Computed values

We ran DFT-PBEsol on teepleite (Na$_2$H$_4$BO$_4$Cl) (remark: without LO-TO splitting) and found that its highest zone-center phonon is 3527 cm⁻¹.

We ran PET-OMAD-S (machine-learned potential) on CdLaCuAsP (space group Cm) (remark: without LO-TO splitting) and found that its highest zone-center phonon is 299 cm⁻¹.

We ran DFT-PBEsol on Cs2SnF6 (space group Fm-3m) (remark: without LO-TO splitting) and found that its highest zone-center phonon is 538 cm⁻¹.

We ran SevenNet-0 (machine-learned potential) on Ti$_8$Ru$_3$Cu$_5$ (space group P4mm) (remark: without LO-TO splitting) and found that its highest zone-center phonon is 260 cm⁻¹.

When a sheet of CrS2 is calculated with DFT-PBEsol (remark: not the ground state; without LO-TO splitting), the highest zone-center phonon is 327 cm⁻¹.

When Li$_3$GdSb$_2$ (space group P$\bar{3}$m1) is calculated with PET-OMat-S (machine-learned potential) (remark: without LO-TO splitting), the highest zone-center phonon is 383 cm⁻¹.

We ran DFT-PBEsol on Zr$_3$In$_2$Ga (space group P4/mmm) (remark: without LO-TO splitting) and found that its highest zone-center phonon is 218 cm⁻¹.

When Cu$_4$Ni (space group I4/mmm) is calculated with PET-OMat-S (machine-learned potential) (remark: without LO-TO splitting), the highest zone-center phonon is 265 cm⁻¹.

We ran rVV10 on C28H14Cl2N4 (space group P-1) (+2.25% biaxial strain in the (001) plane) (remark: without LO-TO splitting) and found that its highest zone-center phonon is 3119 cm⁻¹.

When PdNi$_6$Cu$_2$In$_3$ (space group P3m1) is calculated with PET-OMat-S (machine-learned potential) (remark: without LO-TO splitting), the highest zone-center phonon is 249 cm⁻¹.

We ran DFT-PBEsol on InYAl$_2$N$_4$ (space group P3m1) (-3% biaxial strain in the (0001) plane) (remark: without LO-TO splitting) and found that its highest zone-center phonon is 797 cm⁻¹.

When Cd$_5$Zn$_2$S$_6$Se (space group R3m) is calculated with Stillinger-Weber (force field) (remark: without LO-TO splitting), the highest zone-center phonon is 441 cm⁻¹.

When Sc2Sn2O7 (space group Fd-3m) is calculated with SevenNet-l3i5 (machine-learned potential) (remark: without LO-TO splitting), the highest zone-center phonon is 739 cm⁻¹.

When As$_2$InSe$_4$Cl (space group C2/m) is calculated with PET-OMat-S (machine-learned potential) (remark: without LO-TO splitting), the highest zone-center phonon is 225 cm⁻¹.

When ScCuTe$_2$ (space group R$\bar{3}$m) is calculated with DFT-PBEsol (remark: without LO-TO splitting), the highest zone-center phonon is 221 cm⁻¹.

We ran DFT-PBEsol on InAlTe$_2$ (space group Pnma) (remark: without LO-TO splitting) and found that its highest zone-center phonon is 345 cm⁻¹.

We ran DFT-HSE06 on LuNi$_2$ Laves phase (remark: without LO-TO splitting) and found that its highest zone-center phonon is 282 cm⁻¹.

When Pt$_{12}$Ag$_3$Sn (space group P4/mmm) is calculated with MACE-MPA-0 (machine-learned potential) (remark: without LO-TO splitting), the highest zone-center phonon is 175 cm⁻¹.

When Ag$_3$In$_5$ (space group Cm) is calculated with PET-MAD-S 1.6 (machine-learned potential) (remark: without LO-TO splitting), the highest zone-center phonon is 148 cm⁻¹.

When RuNi3Al4 (space group P4/mmm) is calculated with DFT-PBEsol (remark: without LO-TO splitting), the highest zone-center phonon is 423 cm⁻¹.

When In6AsSb5 (space group Pmm2) is calculated with DFT-PBEsol (remark: without LO-TO splitting), the highest zone-center phonon is 203 cm⁻¹.

When C10H6S2 (space group P-1) (at 1 GPa) is calculated with rVV10 (remark: without LO-TO splitting), the highest zone-center phonon is 3176 cm⁻¹.

We ran DFT-PBEsol on Mg$_2$SbN$_3$ (space group C2/c) (remark: without LO-TO splitting) and found that its highest zone-center phonon is 711 cm⁻¹.

We ran r2SCAN+D3(BJ) on La$_4$PdCuZn$_2$ (space group P$\bar{6}$m2) (remark: without LO-TO splitting) and found that its highest zone-center phonon is 198 cm⁻¹.